First-principles data

crystal; case; functional; remark; ¹⁸¹Ta hyperfine matrix eigenvalue with the smallest absolute value [MHz]; ¹⁸¹Ta principal hyperfine constant of second-largest magnitude [MHz]; principal ¹⁸¹Ta hyperfine coupling constant (largest in magnitude) [MHz]
diamond cubic Si; Ta at a substitutional site, charge -1, spin 1, about Td symmetry, nucleus: Ta with 4 Si at 2.49 Å, part of the defect and with the most spin; HSE06; "transition-metal guests' couplings missed their lab check; much of the isotropic part may be the PAW potential's error; the PAW potential made test molecules' isotropic parts too large; the orbital term is left out, and may be large; the isotropic part lacks core polarization; in a test radical the isotropic part was over 25% off the all-electron value"; -85.9; -85.9; -85.9
monoclinic HfO₂; Ta on the Hf site, charge -1, spin 1, about C1 symmetry, nucleus: Ta with 7 O at 2.10 to 2.26 Å, part of the defect and with the most spin; HSE06; "transition-metal guests' couplings missed their lab check; much of the isotropic part may be the PAW potential's error; the PAW potential made test molecules' isotropic parts too large; the orbital term is left out, and may be large; the isotropic part lacks core polarization; in a test radical the isotropic part was over 25% off the all-electron value"; -392; -432; -469